Co4Rh3Ir2 (C2/m) / r2SCAN / volume: 13 Å³ per atom
La2TiRh4As3 (P-4m2) / r2SCAN / average atomic basin volume of lanthanum from Bader analysis: 20.6 Å3 / average atomic basin volume of titanium from Bader analysis: 11.2 Å3 / average atomic basin volume of rhodium from Bader analysis: 19.3 Å3 / average atomic basin volume of arsenic from Bader analysis: 18.5 Å3
SrPa2F11 (Ibam) / r2SCAN / shortest Pa–F bond length: 2.14 Å / shortest Sr–F bond length: 2.50 Å
Ag7CuF12 (R-3) / r2SCAN / magnetization: 0.16 T / spin polarisation P(EF): -100 %